DFT results

When CaFO3P [P21/m] is calculated with r²SCAN, the high-frequency dielectric constant is 2.46, the minimum optical phonon frequency at q = 0 is 73 cm-1 and the top of the phonon spectrum at Γ with the LO–TO correction applied is 1276 cm-1.
We ran r²SCAN+rVV10, from the Fermi surface on CLu2Sn MAX phase and found that its ⟨ωp⟩ is 4.70 eV.
We ran r²SCAN on ordered Na0.5Li0.5O [P63/mmc] and found that its net magnetization is 0.00 Bohr magnetons per atom.
When Li2Sb4SiZn3 [I-42m] is calculated with GGA-PBEsol, the atomic volume is 23.3 Å3/atom.
When BBe3Mn2 [P63/mmc] is calculated with r²SCAN, the maximum local moment m_max is 2.48 Bohr magnetons, the magnetization is 0.00 T, the abs((N_↑ − N_↓)/(N_↑ + N_↓)) at EF is 0.0 % and the energy change from FM to the most stable non-FM ordering is -69 meV per magnetic atom.
When ordered Sr0.5Ca0.5TiO3 [Pbcm] is calculated with r²SCAN+rVV10, the D_calc is 4.61 g/cc, the energy above the convex hull of competing phases is 13 meV per atom and the atomisation energy per atom is 6.62 eV atom⁻¹.
We ran r²SCAN+rVV10 on NaAgSn2Te3 [R3m] (remark: without LO-TO splitting) and found that its highest-frequency Γ mode without LO–TO splitting is 215 cm-1.
When FNiSiYb [P4/nmm] is calculated with r²SCAN, the E_form is -1.91 eV atom⁻¹.
We ran r²SCAN on AgRh2Sn [Fm-3m] and found that its atomic volume is 15.9 Å3/atom.
When Ge2Ni [Cmce] is calculated with r²SCAN, the net magnetization is 0.00 Bohr magnetons per atom.
We ran r²SCAN on CaF27Lu6Rb7 [Immm] and found that its D_calc is 4.50 g/cc, its energy above the convex hull of competing phases is 48 meV per atom and its atomisation energy per atom is 5.27 eV atom⁻¹.
We ran r²SCAN on BiNbO4 [C2/c] and found that its me* is 1.39 m₀.
When CoH6InNa2 [Fm-3m] is calculated with r²SCAN, the D_calc is 3.58 g/cc, the energy above the convex hull of competing phases is 109 meV per atom and the atomisation energy per atom is 2.43 eV atom⁻¹.
We ran r²SCAN, of the electrons alone, at long wavelengths on BeNaSb [P63/mmc] and found that its linear birefringence is 0.461 and its refraction index is 2.939.
When zinc-blende Ge0.5Si0.5 is calculated with PBEsol, fully quasi-harmonic, the PBEsol orientation-averaged coefficient of linear thermal expansion α at 300 K in the full quasiharmonic approximation is 4.3 ×10⁻⁶ K⁻¹.
We ran r²SCAN+rVV10 on ILa2Ru [P63/mmc] and found that its E_form is -0.87 eV atom⁻¹.
We ran rev-vdW-DF2 on Sr2MgH6 [P-3m1] and found that its D_calc is 3.18 g/cc.
When CCa2GaNi2 [Immm] is calculated with r²SCAN, the D_calc is 4.34 g/cc, the energy above the convex hull of competing phases is -9 meV per atom, the atomisation energy per atom is 4.35 eV atom⁻¹ and the total density of states (TDOS) at EF is 0.41 per eV per atom.
We ran r²SCAN+rVV10 on HKO3Te [P21] and found that its atomic volume is 16.1 Å3/atom.
We ran r²SCAN+rVV10 on WSeS [R3m] and found that its net magnetization is 0.00 Bohr magnetons per atom.
When half-Heusler BiRhZr is calculated with r²SCAN, the me* is 1.31 m₀.
We ran r²SCAN+rVV10 on BeCl4CsLi [I-4] and found that its net magnetization is 0.00 Bohr magnetons per atom.
When AgPSb3Sn5 [R3m] is calculated with rev-vdW-DF2, the net magnetization is 0.00 Bohr magnetons per atom.
We ran r²SCAN on Cs2Ra2SnTe [P21/m] and found that its net magnetization is 0.00 Bohr magnetons per atom.
In experiments on SeTl (tetragonal, I4/mcm), the density is 8.2 g/cm³. We ran r²SCAN on SeTl [P-3m1] and found that its D_calc is 8.54 g/cc, its atomisation energy per atom is 2.64 eV atom⁻¹ and its total density of states (TDOS) at EF is 0.465 per eV per atom.
When NiSiY [I41md] is calculated with GGA-PBEsol, the E_form is -0.85 eV atom⁻¹.
We ran r²SCAN on tetragonal RuTa and found that its E_form is -0.35 eV atom⁻¹.
We ran GGA-PBEsol on ordered SrAuGe0.5Si0.5 [P-6m2] and found that its electrical resistivity of a square nanowire 8 nm wide at 300 K is 32.9 micro-ohm cm.
We ran HSE06 on CaBiSbO6 [P312] and found that its calculated band gap is 3.25 eV.
When AgBi2Y [P4/nmm] is calculated with r²SCAN, the E_form is -0.51 eV atom⁻¹.
When baddeleyite-type NOTa is calculated with r²SCAN, the net magnetization is 0.00 Bohr magnetons per atom.
We ran r²SCAN with spin-orbit coupling on In2AlAsTe3 [Pm] and found that its uniaxial spin fraction at the CB edge (r2SCAN) is 96 %, its CBM spin splitting (r2SCAN) is 8 meV, its fraction of the valence-band-edge spin texture along a single axis (r2SCAN) is 76 %, its spin splitting at the top of the valence band with the r2SCAN meta-GGA is 25 meV and its Rashba coupling strength αR at the bottom of the conduction band in r2SCAN is 0.54 eV Å.